Computed values

Task: estimate the rev-vdW-DF2 result for Ta(CH₃O)₄ adsorbed on the Al-terminated Al₃Ta(110) surface.
Answer: shortest bond between an Ta atom of the adsorbate and an Ta atom of the surface 2.64 Å, shortest Ta–Al bond length between adsorbate and surface 2.95 Å, shortest O–Al bond length between adsorbate and surface 1.94 Å, length of the Ta–O bond in the adsorbed state 2.06 Å and length of the C–O bond in the adsorbed state 1.43 Å

Task: estimate the DFT-r2SCAN result for a Zn atom (bonded to 4 O; 3.24 Å from the defect) at an O vacancy holding one H (charge +1; as H on metal; the missing O was bonded to 1 In, 1 Ga and 1 Zn; nearest metals Zn at 1.9 Å, In at 2.1 Å, Ga at 2.7 Å, Zn at 3.4 Å and Zn at 3.4 Å) in low-density amorphous InGaZnO₄ (5.53 g/cm³) (remark: such values missed their lab check; a learned potential made the glass; includes a lasting rearrangement of the glass).
Answer: ⁶⁷Zn quadrupolar coupling constant C_Q 9.0 MHz and asymmetry parameter of the nuclear quadrupole interaction 0.55

Task: estimate the r²SCAN+rVV10 result for one N2 molecule in amorphous SiOCN with 11% H (modelled as Si40O40N18C10H14) (at one cell's lowest site, centred 3.18 Å from the nearest atom of the undisturbed glass, closest contact N to H 2.84 Å) (remark: not checked against measurements; the glass is a bond-switching model; for the intact gas, which may also react with the glass).
Answer: E(host + dissolved gas) − E(host) − E(free gas) -0.33 eV and ΔZPE of dissolution 0.02 eV

Task: estimate the r²SCAN+rVV10 result for the reaction HfCp2Me2 → Hf(C5H5)2Me* + Me* (HfCp2Me2 = bis(cyclopentadienyl)dimethylhafnium) on clean Cu(111) surface (0.88 nm² surface unit cell) (remark: this method missed its lab check on barriers; a lower path may exist).
Answer: transition-state energy relative to the adsorbed state 0.76 eV and ΔE‡ relative to the separated reactants -0.17 eV

Task: estimate the r²SCAN+rVV10//rev-vdW-DF2 result for the CH₃NCH/Rh(111) adsorption system (remark: the same calculation in rev-vdW-DF2 missed its lab check; the slab's lower magnetic state isn't used).
Answer: formation energy relative to CH₄(g), NH₃(g) and H₂(g) 1.73 eV

Q: What does DFT-HSE06 give for a pair made of a vacant zinc site and a substitutional silicon impurity at the zinc site in ZnO (lowest-energy structure taken separately for each charge) (remark: not checked against measurements)?
A: The relaxation volume ΔV_rel of the +2 charge state, Fermi energy at the valence band edge is 4.3 Å^3, the charge-state +2 relaxation volume, Fermi level pinned to the conduction band edge is 9.5 Å^3, the dE_f/dε_∥ ((001) biaxial strain, tension positive, charge state +2, EF = E_VBM) is -16 meV/%, the dE_f/dε for uniaxial stress ∥ [100] (ε > 0 in tension, q = +2, EF = E_VBM, min. over orientations) is -13 meV/% and the maximum strain derivative of the defect formation energy over orientations, uniaxial tension along [100], charge state +2, Fermi level at the VBM is 0 meV/%.

Task: estimate the r²SCAN+rVV10 result for the rutile phase of TiO₂ ((001) film at 50% of the full misfit strain on WO₂, space group I-4) (remark: not checked against measurements).
Answer: mean Ti–X distance (X = bonded atom) 1.952 Å, shortest Ti bond length 1.865 Å, effective coordination number (ECoN) of Ti 5.5, Δr_max(Ti) from the ideal site 0.16 Å and Δr_max(O) from the ideal site 0.02 Å

Task: estimate the transition-state theory on optB88-vdW//r²SCAN+rVV10 (no better than guessing on published processes) result for the initial uptake of RuO4 after the inhibitor methanesulfonic acid (100 Pa; a layer with a one-molecule gap in each cell wherever it stays, which leaves SiOCH with none) on bare Cu(111) versus methylated amorphous SiO2 (a model of SiOCH), with 2.8 Si-CH3 and 1.4 OH per nm² (precursor at 10 Pa) (remark: r2SCAN+rVV10 missed its lab check on sticking probabilities; first steps on ideal surfaces, not a film's selectivity; one patch of a glass that a learned potential made; the limits are for a further step that takes 1 s or no time; the slab may have a lower form; this approach missed its lab check on selectivity; uptake on Cu(111) is rough; uptake on SiOCH may be too low).
Answer: lower estimate of log10 of the relative uptake rate, Cu(111) vs. SiOCH, at T = 250 °C -2.2 and upper limit of the log10 uptake-rate ratio Cu(111)/SiOCH at 250 °C 10.5

Q: What does DD-RSH-CAM give for the manganese interstitial in tungstenite (WS₂) in P6₃/mmc (remark: a lower state may be missing; a further charge may be stable; this method missed its lab check)?
A: The most positive stable charge state is 2 e and the lowest stable net charge is 0.00 e.

Task: estimate the HSE06 ΔSCF on r²SCAN+rVV10 geometries result for a C atom (bonded to 3 H and C; one of 2 alike) of intact adsorbed acetone on amorphous HfO₂ surface with OH at an areal density of 6.7 nm⁻² (adsorbate coverage of 0.84 per nm²) (remark: its lab check passed, but had no case like this; one small patch, and a learned potential made the glass; a bond of the surface opens).
Answer: C 1s XPS peak position on a binding-energy scale zeroed at the adsorbate-free surface's vacuum level and calibrated with one measured line 289.27 eV

Task: estimate the LC-ωPBE-D3(BJ)/SMD//B3LYP-D4 with no outer waters result for the aqueous conversion of [Ni(NH2OH)(H2O)5]²⁺ (octahedral, triplet, ligand bound by 1 amine N, protonated at O on N) to [Ni(NH2OH)(H2O)5]²⁺ (octahedral, triplet, ligand bound by 1 O on N, protonated at amine N) (ligand, in any protonation state: hydroxylamine) (remark: not checked against measurements).
Answer: standard Gibbs free energy change at 25 °C 8.4 kJ mol⁻¹

Task: estimate the r²SCAN molecular dynamics result for the recoil ejection of SiF from the surface of SiO₂(101) (α-cristobalite) with a surface F density of 4.9 nm⁻² (single 24.24 eV recoil event, entire SiF fragment knocked perpendicularly away from the surface, initially held by 3 Si–O bonds with its Si atom 1.45 Å lower than the highest atom, lateral cell area 1.63 nm², 0 K).
Answer: vertical displacement of SiF at 5.45 fs 0.53 Å, vertical displacement of SiF at 11.11 fs 1.02 Å, vertical displacement of SiF at 18.4 fs 1.54 Å, vertical displacement of SiF at 26.95 fs 2.04 Å, vertical displacement of SiF at 37.5 fs 2.56 Å and vertical displacement of SiF at 48.12 fs 3.03 Å